First-principles data

r2SCAN gives Rh3Be2As (P-3m1) a Rh d-band centre (occupied states only) of -3.56 eV.